DFT results

thermal ALD of Mo on Mo(321) from Mo(CH2CHCH2)Cp(CO)2, then O2, then H2, doses: 10 Pa for 2 s then 100 Pa for 10 s then 100 Pa for 10 s, with 5 s purges | a mean-field microkinetic model on rev-vdW-DF2 (worse than guessing on published processes) (remark: this model missed its lab check; every site acts as a step edge in the model; the precursor already loosens a ligand as it lands; the model has no sink for the precursor's carbon, so any that stays limits growth; saturation is unsure, as dense layers rebuild the surface; no growth of Mo, with solid MoO2 favoured; that may be false, as this functional puts deposition too far uphill) | net Mo growth per cycle at 100 °C: 0.00 atoms/nm²